## MgSeO3 (space group No. 62), (100)-oriented surface, 11.8 Å thick film
r2SCAN meta-GGA results
calculated band-gap energy: 3.8 eV

## Na2TiTeO6 (space group R3)
PBEsol+DMFT results
calculated band-gap energy: 4.3 eV